Calculated properties

## zinc-blende GaAs (F-43m), O on As's site next to a vacancy of Ga, charge 0, spin 1, about Cs symmetry, nucleus: As with 3 Ga at 2.44 to 2.46 Å, with the most spin, mean of 2 alike
PBEsol on HSE06 geometries results
quadrupole coupling eQVzz/h of ⁷⁵As: 26.1 MHz
net spin on the atom (in its Voronoi cell): 0.280 electrons